DFT results

Within PET-OMat-S (machine-learned potential), Ir5Au in P4/mmm is found to have an elastic constant C44 of 119.7 GPa, a Poisson's ratio (Hill average) of 0.298, a longitudinal speed of sound in a polycrystal of 4.568 km/s, a transverse speed of sound in a polycrystal of 2.450 km/s and an elastic Debye temperature of 329.8 K.
AgInLaSr in F-43m was studied in LDA, where its elastic constant C44 equals 28.85 GPa, its Poisson's ratio (Hill average) equals 0.329, its longitudinal speed of sound in a polycrystal equals 3.363 km/s, its transverse speed of sound in a polycrystal equals 1.698 km/s and its elastic Debye temperature equals 186.8 K.
Within PET-OMat-S (machine-learned potential), LaGaSiN in P4/nmm is found to have an elastic constant C44 of 31.77 GPa, a Poisson's ratio (Hill average) of 0.371, a longitudinal speed of sound in a polycrystal of 4.381 km/s, a transverse speed of sound in a polycrystal of 1.981 km/s and an elastic Debye temperature of 253.1 K.
MgCdHg2Se4 in I-42m was studied in PET-OMAD-S+D3(BJ) (machine-learned potential), where its elastic constant C44 equals 19.85 GPa, its Poisson's ratio (Hill average) equals 0.389, its longitudinal speed of sound in a polycrystal equals 3.287 km/s, its transverse speed of sound in a polycrystal equals 1.402 km/s and its elastic Debye temperature equals 157.2 K.